According to r²SCAN+rVV10, the reaction OctSH → C8H17S* + H* (by S-H scission; OctSH = 1-octanethiol) on OH-terminated amorphous HfO₂ (6.7 OH nm⁻²) (2.39 nm² of surface per supercell) (remark: one patch of a glass that a learned potential made) has a Bader charge of the reacting Hf atom at the transition state of 2.69 e, a Bader charge of the reacting O atom at the transition state of -1.23 e, a Bader charge of the reacting S atom at the transition state of -0.55 e and a Bader charge of the reacting H atom at the transition state of 0.47 e.